Calculated properties

In2AlGa3Se6 (P1, no. 1), Cm ordering
functional: GW (G0W0 from PBEsol)
calculated band-gap energy: 1.7 eV

Mn4FePtNi4 (P4mm, no. 99), (001) biaxial strain, ε = +0.8%
functional: AM05
net magnetization: 1.9 μB per atom

Zr3TaPt4Pd8 (I4/mmm, no. 139)
functional: GAM
mean density of states in a window of roughly ±0.4 eV centred on E_F: 0.924 states/eV per atom

Ga4P3As (R3m, no. 160)
functional: DFT (PBEsol)
remark: doubtful
direction-averaged optical dielectric constant: 11.24
n_∞ (orientational average): 3.353

Cu2NiMoO6 (R3, no. 146), lattice parameters set to Mn2NiMoO6 values
functional: EV93
calculated band-gap energy: 0.0 eV

Au4B4TeSSe6 (P1, no. 1)
functional: PET-OMAD-S (machine-learned potential)
bulk elastic modulus: 61 GPa

Cs2CaMn2Te4 (C2/m, no. 12)
functional: HSE06 hybrid DFT
net magnetization: 0.0 μB per atom

YCo2In (P63/mmc)
functional: DFT (PBEsol)
mean density of states in a window of roughly ±0.2 eV centred on E_F: 1.161 states/eV per atom
spin polarisation in the vicinity of the Fermi level: -45.97 %
maximum site-projected spin moment: 1.000 Bohr magnetons

Rh5Al3 (Cmmm), -0.5% biaxial strain in the (001) plane
functional: AM05
mean density of states in a window of roughly ±0.2 eV centred on E_F: 0.682 states/eV per atom

AgBGeO4 (I-4, no. 82)
functional: DFT (PBEsol)
heat of formation: -1.6 eV atom⁻¹

UIrGa5 (P4/mmm)
functional: SevenNet-0 (machine-learned potential)
frequency of the lowest Γ-point optical mode (negative values denote imaginary frequencies): 72.54 1/cm

copper gallium oxide (Pm, no. 6)
functional: HSE06 hybrid DFT
net magnetization: 0.0 μB per atom